Simulation summary

- TmTl, (110)-oriented slab, thickness of about 11 Å, with substitution of the outermost Tl by Zn: GGA-PBEsol mean distance to the nearest neighbour 3.098 Å, height between the outermost atoms 7.724 Å, distance from a replaced site to the nearest atom of the rest of the film 3.014 Å
- Ba3GeO (Pm-3m, #221): r2SCAN meta-GGA bulk modulus 42 GPa
- Fe4Pd3Ni(010) slab (C2/m, #12), d_slab = 6.8 Å: r2SCAN+rVV10 density of states within about 0.2 eV of the Fermi level 0.791 states/eV per atom, largest spin moment on one atom 3.355 μB
- RaPtBiO6 (P312, #149), neutral interstitial oxygen (O_i), 27-atom cell, μ_i = μ_i(pure element): HSE06 hybrid DFT (remark: doubtful: it includes the strain energy of another functional's geometry) formation energy 4.3 eV
- La6NbO12 (R-3), (10-11) surface, 13.2 Å film: r2SCAN meta-GGA work function 5.4 eV
- Sr2PdIn2 (C2/m), (010) surface, 8.8 Å film: r2SCAN meta-GGA work function 3.1 eV
- Ba2BiSb3O8 (Cm, #8): r2SCAN+D3(BJ) energy of mixing from BaBi2O4 and BaSb2O4 in the C2/m structure -0.114 meV/atom
- BiInSe3(100) slab (Pnma, #62), d_slab = 4.9 Å: HISS electron affinity 4.7 eV